HSE06 ΔSCF on r2SCAN geometries run on InGaZnO₄ in the amorphous phase, O atom (neighbours Ga at 1.79 Å (which has 4 O), Ga at 1.79 Å (4 O); 2.96 Å from the defect) at an O vacancy holding one H (charge +1; as H on metal; the missing O was bonded to 1 Ga and 2 Zn; nearest metals Zn at 1.9 Å, Zn at 2.1 Å, Ga at 2.1 Å, Zn at 2.8 Å and In at 3.3 Å) (remark: not checked against measurements; a learned potential made the glass; includes a lasting rearrangement of the glass; without the cell's charged background, about 0.2 eV higher per unit of positive charge) finished: oxygen 1s core-level binding energy minus its mean value in the film without defects = -0.34 eV
HSE06 ΔSCF on r2SCAN geometries run on bixbyite In₂O₃ [Ia3̄], C-H pair (C_O–Hᵢ), charge -1, atom: O with 4 In at 2.09 to 2.36 Å, 2.8 Å from the defect (remark: such values missed their lab check) finished: ΔBE(O 1s) vs. defect-free bulk = -0.82 eV